Computed values

We ran r2SCAN+rVV10 on gallium vanadium selenide (GaVSe₃) in P2₁/m and found that its hole effective mass at 7 degrees from the direction perpendicular to the bc plane is 1.1 m0, its hole effective mass along b is 1.5 m0 and its hole effective mass at 7° from the c axis is 4.8 m0.
We ran r2SCAN meta-GGA on copper indium hafnium sulfide (CuInHfS₃) in Cmcm and found that its effective hole mass along the crystallographic c axis is 0.46 m0, its hole effective mass along b is 0.52 m0 and its effective hole mass parallel to a is 1.5 m0.
When SrPt(PO₄)₂ in C2/m is calculated with r2SCAN meta-GGA, the hole effective mass along b is 1.9 m0 and the effective hole mass parallel to a is 3.4 m0.
When CsTlTcBr6 in C2 is calculated with r2SCAN+rVV10, the mh* at 2° from [101] is 8.9 m0, the hole effective mass along b is 14 m0 and the mh* at 3° from [101̄] is 30 m0.
When ordered Zr₀.₅Ti₀.₅Br₂ in Cm is calculated with r2SCAN+U+rVV10, the hole effective mass along b is 0.47 m0, the mh* at 13° from [101] is 9.0 m0 and the hole effective mass at 28° from the c axis is 21 m0.
We ran r2SCAN meta-GGA on Gd(SO4)(OH) in P21/c and found that its mh* at 12° from [101̄] is 2.2 m0, its mh* at 15° from [101] is 4.5 m0 and its hole effective mass along b is 35 m0.
When Nb2TeO8 in C2/m is calculated with r2SCAN meta-GGA, the hole mass 2° off the a-axis is 3.5 m0, the hole effective mass along b is 4.8 m0 and the hole eff. mass (2° from ab-plane normal) is 17 m0.
When potassium barium beryllium hydride (K₂BaBe₂H₈) in R3̄m is calculated with r2SCAN meta-GGA, the hole effective mass in the ab plane is 5.3 m0 and the effective hole mass along the crystallographic c axis is 1.7 m0.
When cadmium sulfite-II in P2₁/c is calculated with r2SCAN meta-GGA, the effective mass of holes in the [101̄] direction is 2.3 m0, the mh* at 25° from [101] is 3.0 m0 and the hole effective mass along b is 7.0 m0.
We ran r2SCAN meta-GGA on orthorhombic inverse perovskite Ca₃SiO in Pnma and found that its hole effective mass along b is 0.16 m0, its effective hole mass along the crystallographic c axis is 0.17 m0 and its effective hole mass parallel to a is 0.17 m0.
When C10H15CaNO9P2 in P-1 is calculated with r2SCAN+rVV10, the hole effective mass at 5 degrees from the direction perpendicular to the bc plane is 10 m0 and the hole effective mass mh* at 9° from [010] is 35 m0.
We ran r2SCAN+rVV10 on C₁₂H₁₉Cl₃N₂O in P1 and found that its hole effective mass mh* at 11° from [010] is 4.8 m0 and its hole mass 8° off the a-axis is 12 m0.
We ran r2SCAN+rVV10 on C26H32N2O8 in P-1 and found that its hole effective mass at 6° from the c axis is 12 m0.
When KS₂O₃ (potassium tetrathionate) in Cc is calculated with r2SCAN meta-GGA, the effective hole mass along the crystallographic c axis is 5.2 m0 and the hole effective mass along b is 29 m0.
We ran r2SCAN+U on Co₂VO₃(PO₄) in Cm and found that its mh* at 3° from [101̄] is 5.5 m0, its mh* at 19° from [101] is 7.7 m0 and its hole effective mass along b is 13 m0.
We ran r2SCAN meta-GGA on Li3GaGeO5 in Pna21 and found that its effective hole mass along the crystallographic c axis is 8.4 m0 and its effective hole mass parallel to a is 13 m0.